Calculations on the (2 0 -1) surface of Ba2SrCaSe4 [No. 10] (top layer half a plane of Ba, then Se, from the bulk band edges) with r2SCAN+rVV10 yield a CBM depth below vacuum of 1.59 eV.

Calculations on the (1 0 -1) surface of Nb2Se9 [No. 2] (top layer Se, then Se and Se, from the bulk band edges) with r2SCAN+rVV10 yield a CBM depth below vacuum of 4.00 eV.

With r²SCAN, we obtain for the (1 0 2) surface of Lu2MoO6 [No. 121] (top layer O (out of LuO2), then LuO (out of LuO2) and MoO2, from the bulk band edges) a CBM depth below vacuum of 3.35 eV.

With r²SCAN, we obtain for the (11-20) surface of Al4B6O15 [R3] (ending in O over Al, from the bulk band edges) a CBM depth below vacuum of 1.64 eV.